Simulation summary

Ag5In3Sb4 in Pmm2 (+1.6% biaxial strain in the (001) plane) was studied in MACE-MPA-0 (machine-learned potential), where its ΔE vs. the undeformed cell equals 1.456 meV atom⁻¹ and its mean biaxial stress (tension positive) equals 0.548 GPa. Within PET-OMat-S (machine-learned potential), thortveitite-type indium digermanate (+3% biaxial strain in the (001) plane) is found to have a ΔE vs. the undeformed cell of 11.98 meV atom⁻¹ and a mean biaxial stress (tension positive) of 4.626 GPa. Within PBE+D3(BJ), AlBNP in P-6m2 (-2.4% biaxial strain in the (0001) plane, other dimensions held) is found to have a ΔE vs. the undeformed cell of 32.69 meV atom⁻¹ and a mean biaxial stress (tension positive) of -16.40 GPa. wurtzite CdS in P63mc (+1.2% biaxial strain in the (0001) plane) was studied in PET-MAD-S 1.6+D3(BJ) (machine-learned potential), where its ΔE vs. the undeformed cell equals 1.963 meV atom⁻¹ and its mean biaxial stress (tension positive) equals 1.048 GPa. Within PET-OMAD-S (machine-learned potential), ZrSi2O6 in C222 (-3% biaxial strain in the (100) plane) is found to have a ΔE vs. the undeformed cell of 11.91 meV atom⁻¹ and a mean biaxial stress (tension positive) of -3.727 GPa. Ga5P3As2 in R3m (-3% uniaxial strain along [1-100]) was studied in GFN1-xTB (tight binding), where its ΔE vs. the undeformed cell equals 6.170 meV atom⁻¹ and its longitudinal stress in uniaxial tension (+) or compression (−) equals -2.855 GPa. Within EAM (force field), FeCoNi2 in Pmma (+1.6% biaxial strain in the (001) plane, other dimensions held) is found to have a ΔE vs. the undeformed cell of 6.406 meV atom⁻¹ and a mean biaxial stress (tension positive) of 5.472 GPa. Within PET-OMAD-S (machine-learned potential), V2WNb2C5 in R-3m (-2% biaxial strain in the (0001) plane) is found to have a ΔE vs. the undeformed cell of 12.36 meV atom⁻¹ and a mean biaxial stress (tension positive) of -10.37 GPa. Bi2Te2Se in R-3m (-4.5% biaxial strain in the (0001) plane) was studied in SevenNet-0+D3(BJ) (machine-learned potential), where its ΔE vs. the undeformed cell equals 21.29 meV atom⁻¹ and its mean biaxial stress (tension positive) equals -2.428 GPa. rhombohedral lanthanum gallium oxide in R-3c (+0.75% biaxial strain in the (0001) plane) was studied in DFT (PBEsol), where its ΔE vs. the undeformed cell equals 1.354 meV atom⁻¹ and its mean biaxial stress (tension positive) equals 2.724 GPa. Ge3Si in Cm (-3% biaxial strain in the (001) plane) was studied in Tersoff (force field), where its ΔE vs. the undeformed cell equals 22.18 meV atom⁻¹ and its mean biaxial stress (tension positive) equals -5.577 GPa. Within PET-OMat-S (machine-learned potential), WMoCo2Al4 in Pmm2 (+0.5% biaxial strain in the (001) plane) (remark: not the ground state) is found to have a ΔE vs. the undeformed cell of 0.476 meV atom⁻¹ and a mean biaxial stress (tension positive) of 1.109 GPa.